HSE06 on r2SCAN geometries gives an O atom (bonded to 2 In and 1 Ga; 3.18 Å from the defect) at interstitial H (charge +1; as a hydroxyl; nearest metals Ga at 2.4 Å, In at 2.7 Å, Zn at 2.9 Å, In at 2.9 Å and Zn at 3.2 Å) in amorphous InGaZnO4 of low density (4.75 g/cm³) (remark: such values missed their lab check; a learned potential made the glass) a ¹⁷O quadrupolar coupling constant C_Q of 5.47 MHz.